Calculated properties

Q: What does DFT-LDA give for a (110) slab of gallium nitride (thickness ≈ 8 Å)?
A: The calculated band-gap energy is 1.6 eV.

Task: estimate the GGA-PBE result for ScAl2InN4 [Cmmm, No. 65] (remark: doubtful: the cell and its end members may not have kept one structure).
Answer: ΔE_mix vs. Cmmm Sc3InN4 and Cmmm Al3InN4 120.1 meV per atom